| compound | space group | case | method | electronic DOS in a window of about ±0.2 eV centered on the Fermi energy [states/eV per atom] |
|---|---|---|---|---|
| Zr3SnS8 | - | two-dimensional crystal | WC | 0.072 |
| AlB3P4 | Imm2 | - | GFN1-xTB (tight binding) | 0.134 |
| SnOS | P4/nmm | - | PBE+D3(BJ) | 0.437 |
| Hf3ZrN2 | Amm2 | - | TPSS | 0.428 |